compound, space group, system, measured, functional, remark, magnetization M [μ_B/atom]
VPd₅, Cmmm, "-2.4% biaxial strain in the (100) plane, other dimensions held", -, DFT-r2SCAN, -, 0.2
Gd₂NBi, P4/nmm, -, -, DFT-HSE06, -, 3.5
MnFe₂PdNi₂, P4mm, -, -, r²SCAN-L, -, 1.9
RbCrSe₂, R-3m, spins 90° spiral, -, DFT-PBEsol, -, 0.0
Co₃Ni₂, P4/mmm, +2.25% biaxial strain in the (110) plane, "unstrained Co0.6Ni0.4 (alloy, Fm-3m): saturation moment per atom 1.33 μB", DFT-HSE06, "doubtful: the run may have ended in a false, metastable or unconverged electronic or spin state", 1.4
CrInTe₄, P2/m, -4.5% uniaxial strain along [010], -, DFT-PBEsol, -, 0.0
CsUAuTe3, Cmcm, +2.4% biaxial strain in the (010) plane, -, DFT-PBEsol, -, 0.3
Zn2VSe4, I-4, -1.2% biaxial strain in the (001) plane, -, DFT-PBEsol, -, 0.1
NiO, R-3m, "+1.5% uniaxial strain along [1-100], other dimensions held", -, PBEsol+U, -, 0.0
Fe₅Sn, Cmmm, -, -, DFT-r2SCAN, -, 2.1
TaCo₄Si₅, P4/mmm, on the lattice of TaCo4Al5, -, DFT-PBEsol, -, 0.2
Cr₇Ni, Im-3m, -, -, TASK, doubtful, 0.5
Au₆Mn₅, Immm, at 16 GPa, -, DFT-r2SCAN, -, 0.4
Co₂Ni, P-3m1, -, -, DFT-PBEsol, -, 1.3
CrMnRh4Al2, P4/mmm, -, -, OFR2, -, 0.9
LiNi₃C, Pm-3m, -, -, AM05, -, 0.0
beta-USi₂, -, +3% biaxial strain in the (10-10) plane, -, DFT-r2SCAN, -, 0.7
Ni₃Ag, Pmm2, -, -, HSEsol, -, 0.6
Mn3CdO4, Pmmm, on the lattice of Mg3CdO4, -, MVS, -, 1.9
MnPdSeS₃, Cm, +1.6% uniaxial strain along [010], -, rSCAN, -, 0.5
RbIn₂TiCl₆, R3, +1.5% biaxial strain in the (0001) plane, -, AM05, -, 0.1
WTaMoCo₅, Cm, on the lattice of WTaMoRu5, -, DFT-HSE06, doubtful, 1.3
RbCrVCl6, P-31m, -, -, DFT-PBEsol, -, 0.7
RaCrSeO₆, P312, at 6 GPa, -, SCAN, -, 0.2
ScFeGe, I4/mmm, spins alternating (100) planes, -, SOGGA11, -, 0.0
L21 MnIr₂Ga, -, -, -, WC, -, 1.0
Mn₆C₂O, P4₂/mnm, -, -, DFT-HSE06, doubtful: the cell isn't fully relaxed, 2.7
FeCo₇, Fmmm, -, -, rMS-RPBEl, -, 1.9
CoRu₂Sb, Fm-3m, +3% biaxial strain in the (111) plane, -, DFT-PBEsol, -, 0.7
FeI₄, I-42m, -, -, SOGGA11, -, 0.8
K₂Li₂RhO₄, C2/m, -, -, DFT-r2SCAN, -, 0.1
Ba₃Mn₂O₇, Imm2, -, -, LAK, -, 0.5